Computed values

- monoclinic Cd3ZnS3Te (space group Pm, no. 6), (010) plane strained biaxially by +1%, remaining dimensions unchanged: Stillinger-Weber (force field) strain-induced change in total energy 2.334 meV atom⁻¹, mean in-plane stress (negative in compression) 1.437 GPa
- MgAl2SnO6 (space group R3), +1.5% biaxial strain in the (0001) plane, other dimensions held: LDA strain-induced change in total energy 6.894 meV atom⁻¹, mean in-plane stress (negative in compression) 7.506 GPa
- tetragonal Cs4TlBr5 (space group I4, no. 79), biaxial ε_∥ = -0.5%, (001) plane: LDA strain-induced change in total energy 0.375 meV atom⁻¹, mean in-plane stress (negative in compression) -0.308 GPa
- trigonal MgZrTeO6 (space group P312, no. 149), biaxial ε_∥ = +1%, (11-20) plane: PET-MAD-S 1.6+D3(BJ) (machine-learned potential) strain-induced change in total energy 1.482 meV atom⁻¹, mean in-plane stress (negative in compression) 1.893 GPa
- cubic Ag3SbO4 (space group P-43n, no. 218), +2% uniaxial deformation along [110], cell otherwise fixed: HSE06 strain-induced change in total energy 1.049 meV atom⁻¹, axial stress under uniaxial loading (tensile positive) 1.133 GPa
- wurtzite ZnS (space group P6_3mc, no. 186), biaxial ε_∥ = +2%, (10-10) plane: PBEsol+D3 strain-induced change in total energy 6.534 meV atom⁻¹, mean in-plane stress (negative in compression) 2.748 GPa
- layered hexagonal MgMoN2, under uniaxial strain of +1% in the [0001] direction: PBEsol strain-induced change in total energy 1.351 meV atom⁻¹, axial stress under uniaxial loading (tensile positive) 5.019 GPa
- YSc2InN4 (space group Cmmm), +1% biaxial strain in the (001) plane, other dimensions held: PBEsol strain-induced change in total energy 3.242 meV atom⁻¹, mean in-plane stress (negative in compression) 4.383 GPa
- tetragonal Ga2Te5 (space group I4/m, no. 87), under uniaxial strain of +1.2% in the [001] direction: AM05 strain-induced change in total energy 0.738 meV atom⁻¹, axial stress under uniaxial loading (tensile positive) 0.661 GPa
- rock-salt ZnO (space group Fm-3m), -0.5% uniaxial strain along [001]: PBEsol strain-induced change in total energy 0.125 meV atom⁻¹, axial stress under uniaxial loading (tensile positive) -0.735 GPa
- wurtzite InP, biaxial ε_∥ = -1.5%, (10-10) plane: PET-OMAD-S (machine-learned potential) strain-induced change in total energy 4.088 meV atom⁻¹, mean in-plane stress (negative in compression) -1.759 GPa
- CuAu-ordered GaAlN2, applied [100]–[001] shear of +3.38%: PBEsol strain-induced change in total energy 6.319 meV atom⁻¹, tangential stress 5.473 GPa
- Na2CaHfTe4 (space group P2/m), -2.4% biaxial strain in the (001) plane: rev-vdW-DF2 strain-induced change in total energy 7.578 meV atom⁻¹, mean in-plane stress (negative in compression) -1.689 GPa
- tetragonal Cu2InAlS4 (space group I-42m, no. 121), under uniaxial strain of -1.5% in the [001] direction: r2SCAN+D3(BJ)-ATM strain-induced change in total energy 0.756 meV atom⁻¹, axial stress under uniaxial loading (tensile positive) -0.815 GPa
- rhombohedral Ga5PAsSb3 (space group R3m, no. 160), under uniaxial strain of +1% in the [11-20] direction: PET-OMat-S (machine-learned potential) strain-induced change in total energy 0.617 meV atom⁻¹, axial stress under uniaxial loading (tensile positive) 0.750 GPa
- rhombohedral Sc3Al2N5 (space group R-3m, no. 166), biaxial ε_∥ = +3%, (0001) plane: PBEsol strain-induced change in total energy 28.88 meV atom⁻¹, mean in-plane stress (negative in compression) 14.63 GPa
- Al2PAsO8 (space group Cmmm), +1.2% shear strain between [001] and [100]: PBEsol strain-induced change in total energy 0.876 meV atom⁻¹, tangential stress 2.734 GPa
- rhombohedral Sc3In2Al2N7 (space group R-3m, no. 166), biaxial ε_∥ = -1%, (0001) plane: r2SCAN strain-induced change in total energy 3.562 meV atom⁻¹, mean in-plane stress (negative in compression) -5.364 GPa
- orthorhombic GeSi2 (space group Imma, no. 74), under uniaxial strain of +0.5% in the [010] direction: r2SCAN strain-induced change in total energy 0.243 meV atom⁻¹, axial stress under uniaxial loading (tensile positive) 0.814 GPa
- trigonal AlPbO3 (space group P-31m, no. 162), under uniaxial strain of -1% in the [11-20] direction: PBEsol strain-induced change in total energy 0.757 meV atom⁻¹, axial stress under uniaxial loading (tensile positive) -1.610 GPa
- Zn5S2SeTe2 (space group R3m), +0.5% uniaxial strain along [1-100]: PBEsol strain-induced change in total energy 0.137 meV atom⁻¹, axial stress under uniaxial loading (tensile positive) 0.378 GPa
- monoclinic CsRb2Ir3S6 (space group Cm, no. 8), biaxial ε_∥ = -2%, (001) plane: r2SCAN strain-induced change in total energy 10.59 meV atom⁻¹, mean in-plane stress (negative in compression) -3.990 GPa
- ZnInAsSe (space group R3m), +1% biaxial strain in the (0001) plane, other dimensions held: MACE-MPA-0 (machine-learned potential) strain-induced change in total energy 2.070 meV atom⁻¹, mean in-plane stress (negative in compression) 1.208 GPa
- orthorhombic Ga4AlP4As (space group Imm2, no. 44), biaxial ε_∥ = +1.6%, (010) plane: PBEsol strain-induced change in total energy 5.702 meV atom⁻¹, mean in-plane stress (negative in compression) 2.715 GPa